Simulation summary

Crystal	Case	Theory	Remark	Result
gaseous V(NMe2)2	name: bis(dimethylamido)vanadium	CCSD(T)//ωB97X-D3(BJ)	not checked against measurements; a ground state's spin is unsure	adiabatic EA 0.30 eV; VDE (anion) 0.88 eV
gaseous Cu(acac)(py)	name: (acetylacetonato)(pyridine)copper	B2GP-PLYP-D3(BJ)//ωB97X-D3(BJ)	not checked against measurements	adiabatic EA 0.29 eV; VDE (anion) 0.43 eV
gaseous Fe(CO)4(PF3)	name: tetracarbonyl(trifluorophosphine)iron	PBE0-D3(BJ)//ωB97X-D3(BJ)	not checked against measurements; the double hybrid and the other functionals disagree; the ion is at best metastable	adiabatic EA 0.96 eV; VDE (anion) 2.32 eV
gaseous HfH4	name: hafnium tetrahydride	PBE0-D3(BJ)//ωB97X-D3(BJ)	-	adiabatic EA 0.51 eV